Computed values

We ran DD-PBE0 on HSE06 geometries on $\mathrm{Pt_{Ga}}$ in zinc-blende gallium monoarsenide (charge 0, spin 3/2, about Td symmetry, nucleus: As with 4 Ga at 2.45 to 2.46 Å, 6.18 Å from the atom with the most spin, mean of 12 alike) (remark: the ground state is unsure; the isotropic part lacks core polarization) and found that its isotropic part of the ⁷⁵As hyperfine interaction is 14.4 MHz and its b(⁷⁵As) (anisotropic hf term, A∥ = a + 2b) is 3.86 MHz.